First-principles data

compound, symmetry, case, functional, remark, result
FeCr2Se4, C2/m, "(010) surface, 3.6 Å film", r2SCAN, -, nearest-neighbor distance averaged over all atoms 2.439 Å; slab thickness between the outermost nuclei 2.595 Å; minimum atomic pair distance r_min 2.433 Å
Au4Pd3, Immm, -, r2SCAN, -, cell volume per atom 16.3 Å3/atom
MnNi₆Sb, P6̄m2, "Mg on the Mn site (Mg_Mn), 16.7% Mg doping", r2SCAN, not the ground state, "near-Fermi-level density of states (DOS, window half-width ≈ 0.4 eV) 0.749 states/eV per atom; spin polarization P close to the Fermi level -42.02 %; total spin magnetic moment of the cell 34.83 μB; largest local spin magnetic moment μ_spin 3.892 μB"
PdNi, P3m1, -, MEAM (force field), -, lowest Γ-point phonon frequency excluding acoustic modes (imaginary reported as negative) 71.22 cm-1
CuInSiSe₄, I4̄, "Al on the Si site (Al_Si), on 1 of 5 sublattice sites", HSE06, -, calculated width of the largest electronic gap close to EF 2.153 eV; calculated occupied-unoccupied gap 0.000 eV
Ca2GeP2, Cmc21, "neutral Ge vacancy, 30-atom cell, from the pure elements", SevenNet-l3i5 (machine-learned potential), -, ΔEf 0.49 eV
Cd₄HgSe₅(100), I4̄m2, t_film = 8.6 Å, HSEsol, -, calculated Eg (direct) 1.881 eV
Sc₂FePt(110), P4/mmm, t_film = 11.2 Å, r2SCAN, -, vacuum work function 3.66 eV
ZnAl5S8, F-43m, -, rMS-RPBEl, doubtful, "near-Fermi-level density of states (DOS, window half-width ≈ 0.4 eV) 0.158 states/eV per atom"
Pd₆Cu₂Ge(101̄0), P6̄2m, t_film = 18.8 Å, HSE06, -, calculated Eg 0.00 eV
FeCoAl, P3m1, -, mBEEF, -, "near-Fermi-level density of states (DOS, window half-width ≈ 0.4 eV) 0.659 states/eV per atom; spin polarization P close to the Fermi level -35.34 %; largest local spin magnetic moment μ_spin 2.727 μB"
GaPbIO₆(112̄0), P312, t_film = 10.3 Å, r2SCAN, -, surface formation energy 1.04 J m⁻²